DFT results

crystal	system	theory	remark	¹⁷O C_Q [MHz]
amorphous InGaZnO4 of low density (4.75 g/cm³)	O atom (bonded to 2 In and 1 Zn; 2.41 Å from the defect) at an O vacancy holding one H (charge -1; as H on metal; the missing O was bonded to 3 In; nearest metals In at 2.0 Å, In at 2.6 Å, In at 2.9 Å, Zn at 3.1 Å and In at 3.6 Å)	LAK on r²SCAN geometries	such values missed their lab check; a learned potential made the glass; metals trap two of the electrons, and in HSE06 such forms are almost never as stable as charge +1	5.50